r²SCAN predicts that Mn2CoNi (#65) has a D(E) averaged from about 0.4 eV below to about 0.4 eV above E_F of 1.124 states/eV per atom, a spin polarization around the Fermi energy of 2.44 % and a largest local spin magnetic moment μ_spin of 3.176 μB.
GGA-PBEsol gives ScInNb2O8 (#4) (2 + 2 superlattice) an effective mass of electrons of 1.26 m_e.
PET-OMat-S (machine-learned potential) predicts that Ti4In (#71) has a bulk modulus of 99 GPa.
PET-OMAD-S (machine-learned potential) predicts that HfZrCSe (P-6m2) has a G_H of 106.1 GPa, a modulus of elasticity (Hill average) of 259.4 GPa, an elastic stiffness constant C11 of 267.8 GPa, an elastic stiffness constant C12 of 83.95 GPa, an elastic stiffness constant C13 of 99.96 GPa and an elastic stiffness constant C33 of 300.8 GPa.
rSCAN predicts that Hf3Nb3Si2 (R32) (1 + 1 superlattice) has a calculated electronic band gap of 0.00 eV.
PBEsol+DMFT predicts that Hf2Nb2C2SeS (#187) (1 + 1 superlattice) has a calculated electronic band gap of 0.00 eV.
As measured, CoSn2 (I4/mcm) has a = 6.361, c = 5.452 Å (C16 (CuAl2 type), X-ray diffraction). r²SCAN predicts that CoSn2 (#140) has a lattice parameter a of 6.312 Å, a c-axis lattice parameter of 5.425 Å, a calculated density of 9.106 g/cm3, an average nearest-neighbour interatomic distance of 2.714 Å and a mean bond length at the Sn site for 15-fold coordination of 3.138 Å.
r²SCAN gives Ti3Ge (#223) a mean atomic volume of 16.0 Å³ per atom.